crystal & space group & theory & result \\
\hline
PdCaSi2 & Immm & DFT-r2SCAN & R(450 nm) 47 %; R(550 nm) 50 %; R(633 nm) 50 %; R(650 nm) 50 % \\
Pt4Sr3Ge4 & Immm & DFT-r2SCAN & dNN(Ge–Ge) 2.47 angstrom; NN Pt–Ge separation 2.49 angstrom; NN Sr–Ge separation 3.27 angstrom; NN Sr–Pt separation 3.32 angstrom \\
C13H13AgN6O4 & P-1 & r2SCAN+rVV10 & NN N–H separation 1.02 angstrom; NN C–H separation 1.08 angstrom; NN O–N separation 1.24 angstrom; NN C–N separation 1.30 angstrom; dNN(C–C) 1.38 angstrom; NN Ag–N separation 2.22 angstrom \\
CuSeO3 & P21/c & r2SCAN+U & average QTAIM atomic volume of Cu 9.9 Å³; average QTAIM atomic volume of Se 16.1 Å³; average QTAIM atomic volume of O 13.8 Å³ \\
In2Sr6N & Fm-3m & DFT-r2SCAN & real part of the relative permittivity at 633 nm -0.87; imaginary dielectric function ε2(633 nm) 13 \\
Al5PdFeSr & Imm2 & DFT-r2SCAN & magnetic moment 0.28 μB/atom \\
Bi2HfBa & R-3m & r2SCAN+rVV10 & ρ × λ (worst axis) 76.3 ×10⁻¹⁶ Ω m² \\
RhCo4Fe3 & P4/mmm & DFT-r2SCAN & ΔHf -0.14 eV atom⁻¹ \\
GaPt3O8 & R-3m & r2SCAN+rVV10 & density of states at the Fermi energy 0.51 per eV per atom \\
Ba4As2IBr & P2/m & r2SCAN + SOC & valence-band spin splitting Δv 0.00 meV; VB spin-splitting coefficient α 0.00 eV Å; spin-orbit-induced spin splitting in the conduction band 0.00 meV; conduction band spin splitting parameter αc 0.00 eV Å \\
ZrScSe3 & P-6c2 & DFT-r2SCAN & K0 46 GPa \\
PuMn2Sr3O9 & C2/m & r2SCAN+U & cell volume per atom 12.8 Å³ per atom \\